We ran DFT-r2SCAN on Ti2NbVO8 in Cm (remark: doubtful: it includes the strain energy of another functional's geometry) and found that its formation energy from the elements is -2.98 eV atom⁻¹. We ran PET-MAD-S 1.6 (machine-learned potential) on BaPtIn in P-6m2 and found that its formation energy from the elements is -0.79 eV atom⁻¹. When intermetallic Pt$_3$Zn$_3$AlPb in Amm2, #38 is calculated with MACE-MPA-0 (machine-learned potential) (remark: doubtful: it relaxed to a cell whose proportions differ from the given one's by over 8%), the formation energy from the elements is -0.30 eV atom⁻¹. We ran PBE+U on intermetallic Eu$_3$La$_4$Pd$_3$ in P6$_3$mc, #186 and found that its formation energy from the elements is -0.46 eV atom⁻¹.